Compound & Case & Functional & Remark & Result \\
\hline
bare Cu(111) & reaction phenol → OPh* + H* (by O-H scission), 0.88 nm² cell & optB88-vdW//r²SCAN+rVV10 & r2SCAN+rVV10 missed its lab check on barriers & ΔE‡ (from the adsorbed state) 1.02 eV; apparent activation energy relative to the separated reactants 0.27 eV \\
a-SiO2 (4.1 OH/nm²) & etch step (*O)3SiCl + HCl(g) + H2O(g) → (*O)2SiCl2 + *OH + H2O(g) (HCl breaking the Si-O back bond, with H2O as the proton's relay), at the Si atom initially coordinated to three O at 1.60, 1.62 and 1.64 Å and one Cl at 2.04 Å, breaking the 1.64 Å bond, 1.45 nm² supercell & HSE06-D3(BJ)//r²SCAN+rVV10 with a ωB97M-V cluster correction & r2SCAN+rVV10 missed its lab check on barriers; one patch of a glass that a learned potential made; one site of one small amorphous model; the reference surface relaxed to a lower form; the surface is metastable, as it has a lower form & intrinsic activation barrier (referenced to the adsorbed reactants) 1.19 eV; ETS (relative to separated reactants) 0.25 eV; Ea,rev (from adsorbed products) 1.84 eV \\
clean InP(001)-(2×4) in the mixed-dimer model & reaction SiH4(g) → SiH3* + H* (dissociative adsorption; SiH3 goes to the P atom and H to the In atom) at the two atoms of one dimer (bare In and bare P), 2.77 nm² supercell & r²SCAN+rVV10 & this method missed its lab check on barriers & transition-state energy relative to the adsorbed state 0.76 eV; TS energy vs. separated reactants 0.54 eV; ΔE‡_rev 1.26 eV; overall energy barrier (largest rise from any state to a later one) 0.76 eV \\
adsorbate-free Si(001)-(2×1) & reaction BH3(g) → BH2* + H* (dissociative adsorption; BH2 goes to the Ge atom and H to the Si atom) at neighbouring atoms of two dimers in one row (bare Si and bare Ge), 2.36 nm² supercell & rev-vdW-DF2//r²SCAN+rVV10 & r2SCAN+rVV10 missed its lab check on barriers; a higher saddle may lie on the way; the saddle covers only a later part of the step & transition-state energy relative to the adsorbed state 1.09 eV; TS energy vs. separated reactants -0.86 eV; ΔE‡_rev 0.32 eV \\
H/Si(110) at a coverage of one H on every top-layer Si atom & etch step (*Si)(*SiH)2SiF + HF(g) + HF(g) → (*Si)(*SiH)SiF2 + *SiH2 + HF(g) (HF breaking the Si-Si chain bond, with a second HF as the proton's relay), cell area 1.25 nm² & HSE06-D3(BJ)//r²SCAN+rVV10 with a ωB97M-V cluster correction & r2SCAN+rVV10 missed its lab check on barriers; a lower path may exist & intrinsic activation barrier (referenced to the adsorbed reactants) 2.40 eV; ETS (relative to separated reactants) 1.76 eV; Ea,rev (from adsorbed products) 2.43 eV \\
bare iridium (111) facet & etch step HCl(g) → Cl (on 1 Ir) + H (on 1 Ir) (HCl breaking its H-Cl bond), 1.02 nm² supercell & r²SCAN+rVV10 & not checked against measurements & ΔE‡ relative to the adsorbed state 0.04 eV; ETS relative to the separated reactants -0.30 eV; activation barrier in the reverse direction 0.91 eV; overall barrier (largest rise from any state to a later one) 0.04 eV \\
bare GaN(10-10) surface & reaction NH3(g) → NH2* + H* (dissociative adsorption; NH2 goes to the Ga atom and H to the N atom) at two bonded surface atoms (bare Ga and bare N), 1.32 nm² supercell & r²SCAN+rVV10 & this method missed its lab check on barriers & transition-state energy relative to the adsorbed state 0.85 eV; TS energy vs. separated reactants -0.81 eV \\
germanium (100)-(2×1) surface passivated with one OH and one H per dimer, OH groups in a line on one side of the dimer row & reaction O-H* + SiH3(NiPr2) → O-SiH3* + HNiPr2 (first ligand exchange), 1.28 nm² supercell & r²SCAN+rVV10 & this method missed its lab check on barriers; a higher saddle may lie on the way & transition-state energy relative to the adsorbed state 0.50 eV; TS energy vs. separated reactants -0.26 eV \\